DFT results

## ZB InP, point defect Ga_P, charge +3, spin 1/2, about Cs symmetry, nucleus: P with 4 In at 2.54 to 2.56 Å, 7.23 Å from the atom with the most spin, mean of 2 alike
PBEsol on HSE06 geometries results
remark: this charge is never the stable one; the isotropic part lacks core polarization; in a test radical the isotropic part was over 25% off the all-electron value
isotropic hfcc a(³¹P): 19.9 MHz
b(³¹P) (A∥ = a + 2b): 6.10 MHz

## monoclinic ZrO2, space group P21/c, with Sn substituted on 6.25% of the cation sublattice, film constrained in plane to the (001) net of the polar phase, biaxially strained by +2%, own lowest-energy orientation, alloy modeled by one Zr30Sn2O64 SQS
r²SCAN+rVV10 results
remark: not checked against measurements
smallest pseudocubic lattice constant: 5.149 Å
intermediate pseudocubic lattice parameter: 5.158 Å
longest edge of the pseudocubic cell: 5.381 Å

## tetragonal HfSiO4 (I41/amd), B_Si–N_O complex, charge +3, spin 1/2, about C1 symmetry, nucleus: Hf with 8 O at 2.06 to 2.59 Å, 3.37 Å from the atom with the most spin
HSE06 results
remark: the isotropic part lacks core polarization
hafnium-177 hyperfine interaction tensor eigenvalue closest to zero: 10.0 MHz
¹⁷⁷Hf principal hyperfine coupling constant (middle by magnitude): 10.1 MHz
largest-magnitude principal value of the ¹⁷⁷Hf hyperfine tensor: 15.1 MHz

## fourth transition state in the aqueous cleavage of the Ta-O bond of TaO(OH)2-OTaO(OH)2 (a cluster model of Ta2O5) by H2O2 (keeping its O-O bond), 3 further explicit waters, etchant at 1 mol/L, a path on which the metal first binds the new group; at this point: Ta-O breaks and H transfer
B3LYP-D4/C-PCM results
Ta–O distance to the leaving group: 3.072 Å
absolute value of the imaginary frequency: 88 cm⁻¹